Bi2SSe2 (space group C2/m) by r²SCAN+D3(BJ) → V/N 29 Å^3/atom